Computed values

F-modified Ge(100) (3.1 F atoms/nm² added to the clean p(2×2) buckled-dimer surface), recoil ejection of F from the surface, 1.28 nm² slab at 0 K, outermost F launched along the outward normal, 1 bond to substrate Ge by DFT (r2SCAN) (remark: Bader's method divides the host's own bonds unreliably) → mean Bader charge on the bonded Ge neighbors before the kick 0.63 e